Within hybrid DFT (HSE06), V_O with added H near the a-HfO2/a-Al2O3 interface (in the amorphous Al2O3, 1.9 Å away from interface 1) (remark: one site in one model; a lower structure may be missing; the passivant doesn't stay bonded at the defect; not checked against measurements) is found to have an Eb(H) referenced to H interstitial 4.6 Å inside a-Al2O3, bound > 0, EF = EV of a-HfO2 of 0.35 eV.

Within r²SCAN on r²SCAN+rVV10 geometries, a C atom (in C12H28HfO4; bonded to H, O and 2 C; C-O 1.48 Å, C-C 1.51 Å) of reacted Hf(OiPr)4 (split into C9H21HfO3 (on O) and C3H7O (on Si)) on a-SiO2 functionalized with OH at 4.1 groups/nm² (θ = 0.34 nm⁻²) (remark: one small patch, and a learned potential made the glass; the surface is metastable, as it has a lower form; other products may be lower) is found to have a ground-state partial charge on C from Bader analysis of 0.41 e, a Q_Bader of C (final state, incl. core-hole charge) of -0.60 e and a number of electrons gained by the adsorbate on core-hole formation from Bader analysis, which overestimates the charge transfer of 0.11.